Calculated properties

Q: What does HSE give for the (001) face of Nb4GeSe8 (space group No. 216) (10.4 Å thin film)?
A: The theoretical E_g is 0.67 eV.

Q: What does HSE give for Rh substituting for Cu in 2H-CuAlO2 (space group P63/mmc) (25% Rh) (remark: doubtful)?
A: The M_tot per cell is 0.115 μB and the highest spin moment of any atom is 0.126 μB.